Calculations on Al3B5N8 (Pmm2) (at a pressure of 2 GPa) with DFT-r2SCAN (remark: doubtful) yield a hole effective mass (harmonic mean over directions) of 1.252 mₑ.

With mBJ, we obtain for AlGa2P3 (I-4m2) a hole effective mass (harmonic mean over directions) of 0.330 mₑ.

Calculations on TiPtS4 (P2/m) with DFT-PBE (remark: doubtful: the gap is so narrow that the bands may be inverted) yield a hole effective mass (harmonic mean over directions) of 0.431 mₑ.

Calculations on ordered LiGa0.5Al0.5O2 (C2/m) with DFT-PBEsol (remark: doubtful) yield a hole effective mass (harmonic mean over directions) of 1.143 mₑ.

With SCAN, we obtain for ordered K0.5Li0.5NbO3 (R3m) (remark: doubtful) a hole effective mass (harmonic mean over directions) of 2.076 mₑ.

Calculations on SrLaZnTaO6 (F-43m) with DFT-PBE (remark: doubtful) yield a hole effective mass (harmonic mean over directions) of 0.724 mₑ.

Calculations on W3MoO12 (Amm2) (-1% uniaxial strain along [100]) with DFT-PBEsol (remark: doubtful) yield a hole effective mass (harmonic mean over directions) of 1.626 mₑ.

With DFT-PBEsol, we obtain for GaAlAsP (Pm) a hole effective mass (harmonic mean over directions) of 0.216 mₑ.